First-principles data

formula; space group; functional; bulk modulus [GPa]
AgCuMgSiSe4; I-4; PET-OMat-S (machine-learned potential); 55